Within r2SCAN+D3(BJ), InGaSSe in P3m1 ((0001) in-plane biaxial strain of +1.5%) is found to have a strain normal to the (0001) plane of -0.980 %.